Calculated properties

Calculations on an atomically thin sheet of Si2Te2I [P-1] (2L) with HSE06+D3 yield a computed direct band gap of 2.553 eV.
With HSE06, we obtain for Ge7Si5C4 [P1] a DOS near EF (about ±0.4 eV) of 0.100 states/eV per atom.